A neutral silicon vacancy in scandium copper silicide ScCu2Si (Cmcm, #63) (supercell of 32 atoms) was studied in GGA-PBEsol, where its DOS near E_F (about ±0.4 eV) equals 0.448 states/eV per atom.